Calculated properties

The (010) surface of Pd$_{11}$Au$_{2}$Hg$_{2}$InSb$_{2}$ (space group Cmmm) was studied in r2SCAN, where its WF equals 4.52 eV. Within r2SCAN, Sc3SiS2 (space group Immm) is found to have a formation energy per atom of -1.70 eV atom⁻¹.